Computed values

A potassium interstitial defect (K_i) in tetragonal perovskite lead(II) titanate (in the growth that favours it most, with chemical potentials relative to the elements of -1.68 eV for K) was studied in r2SCAN with HSE06 band edges + a hydrogenic model with r2SCAN's band mass (remark: a lower state may be missing; not checked against measurements), where its E_form at the VBM (q = 0) equals 5.67 eV.

the Si–O bond-breaking reaction of the HF2⁻ anion with the titanium silicate cluster Si(OH)3-OTi(OH)3 in water (3 further explicit waters, etchant at 1 mol/L, associative path) was studied in ωB97M-V/C-PCM//B3LYP-D4 (remark: this method missed its lab check; the change with temperature is unreliable; the metal has fewer neighbors than in many solids, so may react far more easily than its film; the metal may hold too few waters; forms with a further bridge, which can be much lower, were left out), where its log10 of the Eyring rate constant per bond (s⁻¹) at 80 °C and 1 M etchant equals 7.5.

A gold interstitial defect (Au_i) in α-aluminum(III) oxide (space group R-3c) (in its lowest form at each charge) was studied in DD-r2SCAN (remark: a doubtful state; not checked against measurements), where its trap level Et − Ev (+1/−1) equals 7.09 eV, its pressure coefficient of ε(+1/-1) − EV equals 8 meV/GPa and its pressure dependence of the (+1/-1) level depth below EC, d(EC − ET)/dP equals 42 meV/GPa.

Within LAK on r2SCAN geometries, a Zn atom (bonded to 4 O at 1.91 to 2.04 Å) in amorphous ternary oxide containing gallium and zinc in a mole ratio of 1 to 1 (defect-free, quenched sample 6) (remark: such values missed their lab check; a learned potential made the glass) is found to have a QCC C_Q for Zn-67 of -17.1 MHz.

A Zn atom (bonded to 4 O; 3.90 Å from the defect) at an O vacancy holding one H (charge +1; as H on metal; the missing O was bonded to 2 Ga and 2 Zn; nearest metals Zn at 1.8 Å, Ga at 1.9 Å, Ga at 2.4 Å, Zn at 2.4 Å and Ga at 3.5 Å) in amorphous In-Ga-Zn oxide (In:Ga:Zn = 1:3:6) was studied in r2SCAN (remark: such values missed their lab check; a learned potential made the glass), where its QCC C_Q for Zn-67 equals -27.1 MHz and its quadrupole asymmetry parameter η equals 0.86.

Within DD-r2SCAN, the hydrogen–oxygen complex (H_i–O_N) in β-trisilicon tetranitride (space group P63/m) (on the N site with 3 Si neighbours at a mean 1.74 Å, net spin 1 μB at charge -1 and 0 μB at charge -2, in a metastable form at charge -1) (remark: one charge is never the lowest (negative U); it has rearranged away from the named sites; the pair isn't bound at some charges; such values missed their lab check) is found to have a vertical transition energy for radiative electron capture, initial charge state -1 of 0.22 eV, a vertical optical transition energy for electron ionization at q = -2 of 4.27 eV, a vertical optical emission energy, defect to valence band, charge -2 before capture of 2.68 eV and a vertical valence-band-to-defect transition energy, initial charge -1 of 6.73 eV.

Within rev-vdW-DF2, the surface reaction Si2Cl6(a) → SiCl2SiCl3(a) + Cl(a) on the Si termination of NiSi2(111) in the presence of 15.6 preadsorbed Si atoms per nm² (1.15 nm² cell) is found to have a breaking Si-Cl bond distance at the TS of 2.17 Å, a magnitude of the TS imaginary frequency with the slab atoms held fixed of 50 1/cm, a Q_ads^TS (Bader, net) of -0.43 e and a ΔE_ZPE‡ for the forward reaction of -0.03 eV.

Within HSE06 on r2SCAN geometries, an extra Ga atom in amorphous La2Si2O7 (charge +3, Fermi level at mid-gap, mean over cells' lowest sites) (remark: not checked against measurements; a learned potential made the glass) is found to have a dissolution energy with respect to a free Ga atom of -3.51 eV.

Within harmonic transition-state theory on optB88-vdW//rev-vdW-DF2, the reaction CH3OH* → CH3* + OH* on Ru(0001) precovered with 1.3 dmbd per nm² (1.59 nm² cell, dmbd: 2,3-dimethylbutadiene) (remark: the same calculation in rev-vdW-DF2 missed its lab check on clean surfaces' barriers; only an estimate, as no saddle converged) is found to have a log10(k1/s⁻¹), forward step, T = 200 °C of 0.8, a log10(k1/s⁻¹), forward step, T = 300 °C of 2.9, a log10(k1/s⁻¹), forward step, T = 400 °C of 4.4, a log10 kb (s⁻¹ per site, unit coverages) at 300 °C of -4.3 and a log10 of the reactive sticking coefficient at 300 °C, neglecting site blocking by the layer of -7.7.

An O atom (neighbours Ga at 1.75 Å (which has 4 O), Ga at 1.82 Å (3 O); 2.9 Å from the defect) at an O vacancy holding one H (charge -1; as H on metal; the missing O was bonded to 3 Ga; nearest metals Ga at 1.9 Å, Ga at 1.9 Å, Ga at 2.0 Å, Ga at 2.6 Å and Ga at 3.2 Å) in Ga2O3 in the amorphous state was studied in r2SCAN (remark: not checked against measurements; a learned potential made the glass; metals trap two of the electrons; without the cell's charged background, about 0.2 eV higher per unit of positive charge; with the core hole its sign may differ), where its O 1s binding energy shift without final-state effects, relative to the O average in the defect-free film equals -0.72 eV and its initial-state contribution to the O 1s binding energy shift, referenced to the same atom with no defect present equals -0.98 eV.

Within r2SCAN+rVV10, a loss peak (mostly the rock of CH3 bonded to C) in the infrared difference spectrum (after less before, reacting groups only, field normal to the surface, 20 cm-1 line width) of the step ZnEt* → Zn* + Et* (earlier: ZnEt2 dissociates at its bond to Et) on bare Ir(111) (1.0 nm² cell) (remark: not checked against measurements; noisy force constants; the product may have lower forms) is found to have a decrease in IR intensity per cell (single-line equivalent, matched by peak height) of 49 km/mol.

Within r2SCAN with HSE06 band edges, niobium on the magnesium site (Nb_Mg) in tetragonal magnesium difluoride (remark: less sure for a partly filled d or f shell; an unsure finite-size correction; the host's gap may be too narrow) is found to have a trap level Et − Ev (+3/+2) of 2.08 eV, a trap depth Ec − Et (+3/+2) of 7.39 eV, a trap level Et − Ev (+2/+1) of 4.12 eV and a trap depth Ec − Et (+2/+1) of 5.34 eV.

Within r2SCAN+rVV10//rev-vdW-DF2, the reaction HfNCl3* → HfCl3* + N* on Hf/N-terminated HfN(100) (remark: this method puts whole depositions too far uphill) is found to have a reaction energy for separately adsorbed reactants and products of 2.85 eV.

The reaction ZrBr* + F* + HBr(g) → ZrBr2* + HF(g) at the added Zr atom (originally bonded to 6 F) on β-ZrF4(100) with one additional formula unit of ZrF4 (1.54 nm² cell) was studied in r2SCAN+rVV10 (remark: not checked against measurements), where its energy change on ligand uptake equals 0.23 eV.

Within HSE06 on r2SCAN+rVV10 geometries, polar orthorhombic Hf0.5Zr0.5O2 (space group Pca2_1) with 6.25% of the cations replaced by Mg and 12.5% by Nb (stress-free, one quasi-random Hf13Zr13Nb4Mg2O64 cell) (remark: not checked against measurements) is found to have a calculated bandgap energy (counting any defect levels) of 4.39 eV.

A Si atom (in SiH3; bonded to 3 H, and to N of the surface) of the adsorbed product of the step SiH3(NiPr2) → SiH3* + NiPr2* on bare AlN(10-10) (coverage 1.08 per nm²) was studied in HSE06 ΔSCF on r2SCAN+rVV10 geometries (remark: its lab check passed, but had no case like this; the product may have lower forms), where its BE(Si 2p3/2) relative to E_vac of the surface prior to adsorption (single-line experimental calibration) equals 106.37 eV.